{"formula": "H-passivated 2×1 Si(100) surface with each dimer atom capped by a single H", "case": "one impact of a neutral 25 eV He atom, at the instant of maximum force on the projectile, normal incidence onto a 0 K slab, aimed 0.1 Å from the highest Si, flight line 0.58 Å from H (1.4 Å above the top) and 0.10 Å from Si (at the top)", "xc": "r2SCAN+rVV10 on r2SCAN geometries", "remark": "not checked against measurements; one trajectory, not a mean", "system potential energy measured from that of the unperturbed target and the free projectile [eV]": 12.47}